First-principles data

a-GaZnO (Ga:Zn = 1:5), O atom (bonded to 1 Ga and 3 Zn; 2.81 Å from the defect) at interstitial H (charge -1; as H on metal; nearest metals Zn at 1.6 Å, Zn at 1.8 Å, Zn at 2.6 Å, Ga at 2.9 Å and Zn at 3.2 Å) / r²SCAN (remark: such values missed their lab check; a learned potential made the glass; usually not the lowest form at this charge) / ¹⁷O quadrupole coupling C_Q (eQV_zz/h) -3.32 MHz / electric field gradient asymmetry parameter 0.61